- cubic InO (indium monoxide) (Fm-3m), spin polarisation off: DFT (r2SCAN) mean atomic volume 16.0 A^3/atom